Compound & Symmetry & Case & Theory & Remark & Substitutional energy [eV] \\
\hline
SnGe & Cm & P substituting for Ge (site 1 of 5), 1 in 15 & DFT-PBEsol & - & 0.49 \\
ilmenite-type magnesium metastannate & - & Ta-for-Sn substitution, site fraction 1/8 & PW91 & doubtful: it includes the strain energy of another functional's geometry & -2.62 \\
hexagonal NiSe & P63/mmc & Fe substituting for Ni, 1 in 16 & PW91 & doubtful: it includes the strain energy of another functional's geometry & 0.61 \\
W₂Ti & P3̄m1 & Zr-for-Ti substitution, site fraction 1/9 & DFT-PBEsol & - & 0.68 \\
3C-carborundum & F4̄3m & Ge-for-Si substitution, site fraction 1/16 & DFT-PBEsol & - & 1.31 \\
AlInYN₃ & P3m1 & Zn-for-Al substitution, site fraction 1/9 & DFT-PBE & - & 3.15 \\
rutile chromium(IV) oxide & P4₂/mnm & Al-for-Cr substitution, site fraction 1/8 & DFT (LDA) & doubtful: it includes the strain energy of another functional's geometry & -1.84 \\
Sn₂Cu₃Ag₃ & Pmm2 & Cd-for-Ag substitution (site 2 of 2), (100) biaxial strain ε∥ = -0.75% (ordered-cell indexing), 1 of 12 sublattice sites & PET-MAD-S 1.6 (machine-learned potential) & - & 0.24 \\